1. Sc₂IrCu in No. 71: HSE06 theoretical band gap 0.0 eV
2. Ta2NbV2N5 in P3m1: TM volume 10 Å³ per atom